rev-vdW-DF2 run on surface-bound atomic chlorine on tantalum (110), 1.6 × 10¹⁴ Cl atoms/cm², lowest-energy position finished: height of Cl above the clean surface's top atoms = 1.86 Å, distance from Cl to the nearest Ta = 2.56 Å, Bader charge of Cl = -0.70 e